Calculated properties

transition-state theory on rev-vdW-DF2//r²SCAN+rVV10 predicts that the reaction O-H* + AlMe2(OiPr) → O-AlMe2* + iPrOH (AlMe2(OiPr) = isopropoxodimethylaluminium) at a full inhibitor layer of bis(dimethylamino)dimethylsilane (bound by SiMe2(NMe2)2 + H* → SiC4H12N* + C2H7N; 2.1 per nm²) on amorphous SiO2 with 4.1 OH per nm² (1.45 nm² cell, gas at 10 Pa) (remark: not checked against measurements; from a constrained structure, not a true saddle; one patch of a glass that a learned potential made; the slab has a lower form; the top may be a constrained point on the way into the layer; with estimated vibrations) has a base-10 logarithm of the per-site net rate in s⁻¹ at 150 °C, assuming no competing reactions of 1.9, a base-10 logarithm of the per-site net rate in s⁻¹ at 250 °C, assuming no competing reactions of 0.9 and a base-10 logarithm of the per-site net rate in s⁻¹ at 350 °C, assuming no competing reactions of 0.2.
transition-state theory on optB88-vdW//r²SCAN+rVV10 predicts that the reaction AlCl3 → AlCl2* + Cl* at a full inhibitor layer of aniline (bound by aniline → C6H6N* + ½ H2; 2.0 per nm²) on clean W(110) (1.48 nm² surface unit cell, gas-phase pressure of 10 Pa) (remark: not checked against measurements; the product can fall back, so it assumes a further step that takes 1 s; with estimated vibrations) has a base-10 logarithm of the per-site net rate in s⁻¹ at 150 °C, assuming no competing reactions of 1.3, a base-10 logarithm of the per-site net rate in s⁻¹ at 250 °C, assuming no competing reactions of 1.1 and a base-10 logarithm of the per-site net rate in s⁻¹ at 350 °C, assuming no competing reactions of 0.9.